Relaxed structures from a DFT study of interstitial H at the coherent twin boundary on (111) in Pt (Fm-3m)

They can include metastable forms and reference structures, such as a clean host or a free molecule. Learned potentials proposed many of the starting structures, and made any amorphous part.

A guest at one site (HPt192), relaxed in r2SCAN:
193
Lattice="8.3613 -4.8274 0 0 9.6548 0 0 0 36.4897" pbc="T T T"
H 0.877 0.509 1.305
Pt 5.574 -3.215 2.241
Pt 4.195 -0.803 2.244
Pt 6.963 -0.783 2.243
Pt 2.812 1.626 2.249
Pt 5.58 1.618 2.239
Pt 1.4 4.038 2.244
Pt 4.189 4.027 2.239
Pt 6.969 4.026 2.243
Pt 0 6.438 2.241
Pt 2.801 6.425 2.243
Pt 8.336 -3.155 2.282
Pt 1.433 8.801 2.282
Pt 6.972 -4.021 4.532
Pt 2.808 -1.612 4.538
Pt 5.587 -1.607 4.523
Pt 1.403 0.812 4.533
Pt 4.187 0.806 4.52
Pt 6.971 0.817 4.522
Pt 0.006 3.242 4.538
Pt 2.789 3.227 4.52
Pt 5.575 3.221 4.518
Pt 1.4 5.646 4.523
Pt 4.191 5.632 4.522
Pt 0.002 8.053 4.532
Pt 4.194 -2.413 6.798
Pt 6.977 -2.408 6.798
Pt 0.009 0.008 6.799
Pt 2.796 0.004 6.798
Pt 5.58 0.004 6.792
Pt 1.4 2.423 6.798
Pt 4.183 2.418 6.789
Pt 6.969 2.422 6.795
Pt 0.005 4.842 6.798
Pt 2.792 4.834 6.792
Pt 5.58 4.829 6.795
Pt 1.401 7.25 6.798
Pt 5.58 -3.212 9.095
Pt 1.4 -0.798 9.097
Pt 4.187 -0.798 9.095
Pt 6.973 -0.799 9.095
Pt 0.006 1.615 9.097
Pt 2.794 1.616 9.094
Pt 5.58 1.615 9.091
Pt 1.4 4.029 9.095
Pt 4.187 4.029 9.091
Pt 6.974 4.029 9.095
Pt 0.006 6.443 9.095
Pt 2.793 6.442 9.095
Pt 4.185 -2.408 11.394
Pt 6.972 -2.408 11.394
Pt 0.004 0.005 11.395
Pt 2.792 0.006 11.394
Pt 5.579 0.006 11.393
Pt 1.399 2.419 11.394
Pt 4.186 2.419 11.392
Pt 6.972 2.419 11.393
Pt 0.005 4.832 11.394
Pt 2.792 4.832 11.393
Pt 5.578 4.833 11.393
Pt 1.398 7.246 11.394
Pt 6.971 -4.018 13.663
Pt 2.79 -1.605 13.663
Pt 5.577 -1.604 13.662
Pt 1.397 0.809 13.663
Pt 4.184 0.809 13.662
Pt 6.971 0.809 13.662
Pt 0.003 3.223 13.663
Pt 2.79 3.223 13.662
Pt 5.577 3.223 13.661
Pt 1.397 5.636 13.662
Pt 4.184 5.636 13.662
Pt 0.003 8.05 13.663
Pt 5.576 -3.214 15.935
Pt 1.396 -0.801 15.935
Pt 4.183 -0.801 15.934
Pt 6.97 -0.801 15.935
Pt 0.002 1.613 15.935
Pt 2.789 1.613 15.934
Pt 5.576 1.613 15.934
Pt 1.396 4.027 15.934
Pt 4.183 4.027 15.934
Pt 6.97 4.026 15.934
Pt 0.002 6.44 15.935
Pt 2.789 6.44 15.935
Pt 4.182 -2.41 18.208
Pt 6.969 -2.41 18.208
Pt 0.001 0.003 18.208
Pt 2.788 0.003 18.208
Pt 5.575 0.003 18.208
Pt 1.395 2.417 18.208
Pt 4.182 2.417 18.208
Pt 6.969 2.417 18.208
Pt 0.001 4.831 18.208
Pt 2.788 4.831 18.208
Pt 5.575 4.831 18.208
Pt 1.395 7.244 18.208
Pt 6.968 -4.02 20.482
Pt 2.788 -1.606 20.482
Pt 5.575 -1.606 20.482
Pt 1.394 0.808 20.482
Pt 4.181 0.808 20.482
Pt 6.968 0.808 20.482
Pt 0.001 3.221 20.482
Pt 2.788 3.221 20.482
Pt 5.575 3.221 20.482
Pt 1.394 5.635 20.482
Pt 4.181 5.635 20.482
Pt 0.001 8.049 20.482
Pt 5.575 -3.215 22.754
Pt 1.394 -0.802 22.754
Pt 4.181 -0.802 22.754
Pt 6.968 -0.802 22.754
Pt 0 1.612 22.754
Pt 2.787 1.612 22.754
Pt 5.574 1.612 22.754
Pt 1.394 4.026 22.754
Pt 4.181 4.026 22.754
Pt 6.968 4.026 22.754
Pt 0 6.439 22.754
Pt 2.788 6.439 22.754
Pt 4.181 -2.411 25.023
Pt 6.968 -2.411 25.023
Pt 0 0.003 25.022
Pt 2.787 0.002 25.023
Pt 5.574 0.003 25.024
Pt 1.394 2.417 25.023
Pt 4.18 2.416 25.023
Pt 6.968 2.416 25.023
Pt 0 4.83 25.023
Pt 2.787 4.83 25.024
Pt 5.574 4.83 25.023
Pt 1.394 7.244 25.023
Pt 6.967 -4.02 27.32
Pt 2.787 -1.607 27.322
Pt 5.574 -1.606 27.323
Pt 1.393 0.807 27.32
Pt 4.181 0.807 27.323
Pt 6.968 0.807 27.323
Pt 0 3.221 27.322
Pt 2.787 3.221 27.323
Pt 5.574 3.221 27.322
Pt 1.394 5.634 27.323
Pt 4.18 5.634 27.323
Pt 0 8.048 27.32
Pt 8.36 -4.826 29.616
Pt 4.177 -2.41 29.622
Pt 6.965 -2.412 29.62
Pt 2.786 0.003 29.62
Pt 5.573 0.002 29.624
Pt 8.36 -0.001 29.622
Pt 1.393 2.415 29.62
Pt 4.181 2.417 29.622
Pt 6.967 2.414 29.621
Pt 2.786 4.829 29.624
Pt 5.572 4.83 29.621
Pt 1.391 7.242 29.62
Pt 5.565 -3.212 31.887
Pt 8.359 -3.217 31.883
Pt 1.391 -0.804 31.883
Pt 4.176 -0.8 31.893
Pt 6.964 -0.806 31.894
Pt 2.789 1.613 31.888
Pt 5.576 1.612 31.894
Pt 8.36 1.603 31.887
Pt 1.393 4.02 31.893
Pt 4.181 4.027 31.894
Pt 6.966 4.025 31.884
Pt 2.782 6.438 31.894
Pt 6.955 -4.014 34.146
Pt 1.396 0.808 34.15
Pt 8.36 3.206 34.146
Pt 5.566 -1.603 34.168
Pt 8.358 -1.612 34.165
Pt 4.184 0.812 34.164
Pt 6.968 0.801 34.168
Pt 2.793 3.222 34.164
Pt 5.578 3.223 34.167
Pt 1.392 5.626 34.168
Pt 4.176 5.638 34.168
Pt 2.781 8.048 34.165
Pt 4.18 -2.41 36.45
Pt 6.963 -2.406 36.443
Pt 2.81 0.001 36.431
Pt 5.578 0.004 36.449
Pt 1.403 2.437 36.431
Pt 4.186 2.419 36.446
Pt 6.967 2.408 36.446
Pt 0.001 4.829 36.45
Pt 2.79 4.833 36.449
Pt 5.567 4.833 36.446
Pt 8.331 4.813 36.375
Pt 1.396 7.236 36.443

A guest at one site (HPt192), relaxed in r2SCAN:
193
Lattice="8.3613 -4.8274 0 0 9.6548 0 0 0 36.4897" pbc="T T T"
Pt 8.284 -3.173 2.203
Pt 4.173 -0.799 2.236
Pt 6.946 -0.788 2.235
Pt 5.597 1.621 2.235
Pt 8.358 1.585 2.235
Pt 2.864 1.655 2.203
Pt 1.393 4.016 2.235
Pt 4.201 4.04 2.235
Pt 6.974 4.028 2.235
Pt 2.789 6.412 2.235
Pt 5.55 6.449 2.235
Pt 1.393 8.762 2.203
H 1.394 0.806 2.817
Pt 5.57 -1.606 4.516
Pt 8.357 -1.602 4.521
Pt 4.183 0.807 4.521
Pt 6.965 0.807 4.519
Pt 2.787 3.225 4.521
Pt 5.573 3.221 4.516
Pt 8.356 3.217 4.521
Pt 1.391 5.633 4.516
Pt 4.178 5.635 4.519
Pt 6.96 5.634 4.521
Pt 2.787 8.044 4.521
Pt 1.391 0.807 4.62
Pt 4.184 -2.413 6.791
Pt 6.969 -2.413 6.792
Pt 2.795 -0.004 6.82
Pt 5.576 -0.002 6.791
Pt 8.359 0.01 6.791
Pt 1.39 2.431 6.82
Pt 4.172 2.414 6.792
Pt 6.958 2.414 6.791
Pt 2.782 4.837 6.791
Pt 5.565 4.826 6.791
Pt 8.346 4.824 6.82
Pt 1.39 7.25 6.792
Pt 5.572 -3.217 9.092
Pt 8.357 -3.215 9.106
Pt 1.39 -0.802 9.107
Pt 4.182 -0.804 9.099
Pt 6.967 -0.802 9.092
Pt 2.784 1.613 9.107
Pt 5.568 1.61 9.092
Pt 8.356 1.615 9.092
Pt 1.39 4.033 9.099
Pt 4.174 4.026 9.092
Pt 6.958 4.023 9.099
Pt 2.784 6.443 9.092
Pt 8.357 -4.825 11.4
Pt 4.176 -2.411 11.394
Pt 6.962 -2.409 11.396
Pt 2.784 0.003 11.4
Pt 5.571 0.004 11.394
Pt 8.357 0.003 11.394
Pt 1.39 2.418 11.4
Pt 4.179 2.418 11.396
Pt 6.964 2.416 11.394
Pt 2.784 4.831 11.394
Pt 5.57 4.831 11.394
Pt 1.39 7.242 11.396
Pt 6.964 -4.019 13.665
Pt 2.784 -1.607 13.665
Pt 5.57 -1.606 13.663
Pt 8.358 -1.606 13.665
Pt 1.39 0.807 13.668
Pt 4.178 0.808 13.665
Pt 6.964 0.807 13.663
Pt 2.784 3.221 13.665
Pt 5.572 3.222 13.663
Pt 8.358 3.221 13.665
Pt 1.39 5.634 13.663
Pt 4.177 5.635 13.663
Pt 5.572 -3.216 15.936
Pt 8.359 -3.216 15.937
Pt 1.392 -0.803 15.937
Pt 4.179 -0.802 15.936
Pt 6.965 -0.802 15.936
Pt 2.785 1.611 15.937
Pt 5.572 1.611 15.936
Pt 8.359 1.611 15.936
Pt 1.392 4.025 15.936
Pt 4.179 4.025 15.936
Pt 6.966 4.025 15.936
Pt 2.785 6.438 15.936
Pt 4.18 -2.412 18.21
Pt 6.967 -2.412 18.21
Pt 0 0.001 18.211
Pt 2.787 0.001 18.211
Pt 5.574 0.001 18.21
Pt 1.393 2.415 18.211
Pt 4.18 2.415 18.21
Pt 6.968 2.415 18.21
Pt 0 4.829 18.21
Pt 2.787 4.829 18.21
Pt 5.574 4.829 18.21
Pt 1.393 7.242 18.21
Pt 6.969 -4.023 20.484
Pt 2.789 -1.609 20.484
Pt 5.576 -1.609 20.483
Pt 1.395 0.805 20.484
Pt 4.182 0.805 20.484
Pt 6.969 0.805 20.483
Pt 0.001 3.218 20.484
Pt 2.789 3.218 20.484
Pt 5.576 3.218 20.483
Pt 1.395 5.632 20.483
Pt 4.182 5.632 20.483
Pt 0.001 8.046 20.484
Pt 5.577 -3.219 22.755
Pt 1.396 -0.805 22.756
Pt 4.184 -0.805 22.755
Pt 6.971 -0.805 22.755
Pt 0.003 1.608 22.756
Pt 2.79 1.609 22.756
Pt 5.577 1.609 22.755
Pt 1.396 4.022 22.755
Pt 4.184 4.022 22.755
Pt 6.971 4.022 22.755
Pt 0.003 6.436 22.755
Pt 2.79 6.436 22.755
Pt 4.184 -2.415 25.024
Pt 6.971 -2.415 25.024
Pt 0.004 -0.001 25.024
Pt 2.791 -0.001 25.024
Pt 5.578 -0.001 25.024
Pt 1.397 2.413 25.024
Pt 4.185 2.413 25.024
Pt 6.972 2.412 25.024
Pt 0.004 4.826 25.024
Pt 2.791 4.826 25.024
Pt 5.578 4.826 25.024
Pt 1.397 7.24 25.024
Pt 6.972 -4.024 27.323
Pt 2.791 -1.611 27.323
Pt 5.578 -1.61 27.323
Pt 1.398 0.803 27.323
Pt 4.185 0.803 27.323
Pt 6.972 0.803 27.323
Pt 0.004 3.217 27.323
Pt 2.792 3.217 27.323
Pt 5.579 3.217 27.323
Pt 1.398 5.63 27.323
Pt 4.185 5.631 27.323
Pt 0.004 8.044 27.323
Pt 4.185 -2.415 29.622
Pt 6.972 -2.415 29.622
Pt 0.004 -0.002 29.621
Pt 2.792 -0.002 29.621
Pt 5.579 -0.001 29.622
Pt 1.398 2.412 29.621
Pt 4.185 2.412 29.622
Pt 6.972 2.412 29.622
Pt 0.004 4.826 29.622
Pt 2.792 4.826 29.622
Pt 5.579 4.826 29.622
Pt 1.398 7.239 29.622
Pt 5.577 -3.219 31.891
Pt 1.398 -0.806 31.889
Pt 4.184 -0.805 31.89
Pt 6.971 -0.805 31.891
Pt 0.004 1.608 31.889
Pt 2.791 1.608 31.889
Pt 5.579 1.609 31.891
Pt 1.398 4.02 31.89
Pt 4.186 4.022 31.891
Pt 6.973 4.022 31.89
Pt 0.004 6.434 31.891
Pt 2.791 6.434 31.891
Pt 6.97 -4.02 34.161
Pt 5.569 -1.605 34.162
Pt 1.397 0.804 34.161
Pt 4.184 0.808 34.161
Pt 6.971 0.804 34.167
Pt 0 3.216 34.161
Pt 2.793 3.216 34.16
Pt 5.586 3.223 34.162
Pt 1.396 5.621 34.162
Pt 4.184 5.631 34.167
Pt 0.006 8.043 34.16
Pt 2.787 8.043 34.161
Pt 6.947 -2.401 36.425
Pt 0.004 0.001 36.433
Pt 2.787 0.001 36.434
Pt 5.566 0.011 36.442
Pt 8.358 -0.013 36.442
Pt 1.395 2.412 36.433
Pt 4.204 2.427 36.425
Pt 6.983 2.417 36.442
Pt 2.793 4.814 36.442
Pt 5.585 4.838 36.442
Pt 1.395 7.215 36.425
Pt 4.168 7.244 36.442
